monoclinic Cd2Mn3Te5 (space group Cm)
functional: PBE
remark: not the ground state
largest local spin magnetic moment μ_spin: 4.290 μB

CaCu5-type lanthanum pentanickel, barium on the lanthanum site, 25% Ba-doped
functional: BLYP
density of electronic states g(E) within roughly 0.4 eV on either side of the Fermi level: 1.127 states/eV per atom
spin polarization ratio near the Fermi energy: -39.31 %
net μ_spin per cell: 6.343 μB
largest local spin magnetic moment μ_spin: 0.371 μB